At the r²SCAN level, an In atom (bonded to 5 O; 2.42 Å from the defect) at interstitial H (charge -1; as a hydroxyl; nearest metals In at 2.2 Å, In at 2.4 Å, In at 2.5 Å, In at 3.0 Å and In at 3.4 Å) in a-In₂O₃ (remark: not checked against measurements; a learned potential made the glass; it may ionize in a larger cell; metals trap two of the electrons, and in HSE06 such forms are almost never as stable as charge +1; without the cell's charged background, about 0.2 eV higher per unit of positive charge; with the core hole its sign may differ) shows an initial-state In 1s core-level shift (CLS) from the mean In binding energy in the defect-free film of 0.75 eV and an initial-state In 1s core-level shift (CLS) from the same atom's binding energy in the pristine structure of 0.36 eV.

At the r²SCAN level, an In atom (bonded to 6 O; 3.46 Å from the defect) at an O vacancy holding one H (charge -1; as H on metal; the missing O was bonded to 2 In and 2 Zn; nearest metals Ga at 1.6 Å, In at 1.6 Å, Zn at 2.1 Å, Ga at 3.2 Å and Zn at 3.4 Å) in amorphous In-Ga-Zn oxide (In:Ga:Zn = 3:1:1) (remark: not checked against measurements; a learned potential made the glass; it may ionize in a larger cell; metals trap two of the electrons, and in HSE06 such forms are almost never as stable as charge +1; without the cell's charged background, about 0.2 eV higher per unit of positive charge; with the core hole its sign may differ) shows an initial-state In 1s core-level shift (CLS) from the mean In binding energy in the defect-free film of 0.12 eV and an initial-state In 1s core-level shift (CLS) from the same atom's binding energy in the pristine structure of -0.09 eV.

According to r²SCAN, an In atom (bonded to 5 O and 1 H; to 6 O without the defect; 1.94 Å from the defect) at an O vacancy holding two H (charge 0; as two H on metals; the missing O was bonded to 1 In and 2 Ga; nearest metals Ga at 1.9 Å, Ga at 2.0 Å, In at 2.3 Å, In at 3.2 Å and Ga at 3.2 Å) in amorphous In-Ga-O with In:Ga = 3:1 (remark: not checked against measurements; a learned potential made the glass; with the core hole its sign may differ) has an initial-state In 1s core-level shift (CLS) from the mean In binding energy in the defect-free film of -0.23 eV and an initial-state In 1s core-level shift (CLS) from the same atom's binding energy in the pristine structure of 0.30 eV.

According to r²SCAN, an In atom (bonded to 6 O; 3.93 Å from the defect) at an O vacancy (charge 0; the missing O was bonded to 2 In and 2 Zn; nearest metals Zn at 1.6 Å, In at 1.9 Å, In at 2.2 Å, Zn at 2.4 Å and In at 3.5 Å) in a-InGaZnO (In:Ga:Zn = 2:1:1) (remark: not checked against measurements; a learned potential made the glass; with the core hole its sign may differ) has an initial-state In 1s core-level shift (CLS) from the mean In binding energy in the defect-free film of -0.43 eV and an initial-state In 1s core-level shift (CLS) from the same atom's binding energy in the pristine structure of -0.01 eV.

According to r²SCAN, an In atom (with a share of the trapped electrons; neighbours O at 2.16, 2.19 and 2.21 Å; nearest metal Zn at 2.64 Å; 3.49 Å from the defect) at interstitial H (charge -1; as a hydroxyl; nearest metals Zn at 2.4 Å, Zn at 2.5 Å, Zn at 2.5 Å, Ga at 2.7 Å and In at 2.8 Å) in amorphous In-Ga-Zn oxide (In:Ga:Zn = 5:1:6) (remark: not checked against measurements; a learned potential made the glass; it may ionize in a larger cell; metals trap two of the electrons, and in HSE06 such forms are almost never as stable as charge +1; includes a lasting rearrangement of the glass; without the cell's charged background, about 0.2 eV higher per unit of positive charge; with the core hole its sign may differ) has an initial-state In 1s core-level shift (CLS) from the mean In binding energy in the defect-free film of 0.22 eV and an initial-state In 1s core-level shift (CLS) from the same atom's binding energy in the pristine structure of 0.36 eV.

At the r²SCAN level, an In atom (bonded to 6 O; 2.64 Å from the defect) at interstitial H (charge -1; as a hydroxyl; nearest metals Ga at 2.3 Å, In at 2.6 Å, Ga at 2.7 Å, In at 3.0 Å and Ga at 3.5 Å) in amorphous In-Ga-O with In:Ga = 2:1 (remark: not checked against measurements; a learned potential made the glass; it may ionize in a larger cell; metals trap two of the electrons, and in HSE06 such forms are almost never as stable as charge +1; includes a lasting rearrangement of the glass; without the cell's charged background, about 0.2 eV higher per unit of positive charge; with the core hole its sign may differ) shows an initial-state In 1s core-level shift (CLS) from the mean In binding energy in the defect-free film of 0.49 eV and an initial-state In 1s core-level shift (CLS) from the same atom's binding energy in the pristine structure of 0.19 eV.

At the r²SCAN level, an In atom (neighbours O at 2.07, 2.09, 2.11, 2.18 and 2.21 Å; nearest metal In at 3.17 Å; 2.94 Å from the defect) at interstitial H (charge +1; as a hydroxyl; nearest metals Zn at 2.2 Å, Ga at 2.5 Å, In at 2.6 Å, In at 2.9 Å and In at 2.9 Å) in amorphous In-Ga-Zn oxide (In:Ga:Zn = 3:1:2) (remark: not checked against measurements; a learned potential made the glass; without the cell's charged background, about 0.2 eV higher per unit of positive charge; with the core hole its sign may differ) shows an initial-state In 1s core-level shift (CLS) from the mean In binding energy in the defect-free film of 0.00 eV and an initial-state In 1s core-level shift (CLS) from the same atom's binding energy in the pristine structure of 0.35 eV.

At the r²SCAN level, an In atom (bonded to 5 O; 3.31 Å from the defect) at an O vacancy holding one H (charge -1; as H on metal; the missing O was bonded to 3 In and 1 Zn; nearest metals Ga at 1.7 Å, In at 1.7 Å, In at 2.5 Å, In at 2.9 Å and Zn at 3.2 Å) in a-InGaZnO (In:Ga:Zn = 4:1:1) (remark: not checked against measurements; a learned potential made the glass; metals trap two of the electrons, and in HSE06 such forms are almost never as stable as charge +1; without the cell's charged background, about 0.2 eV higher per unit of positive charge; with the core hole its sign may differ) shows an initial-state In 1s core-level shift (CLS) from the mean In binding energy in the defect-free film of -0.39 eV and an initial-state In 1s core-level shift (CLS) from the same atom's binding energy in the pristine structure of -0.05 eV.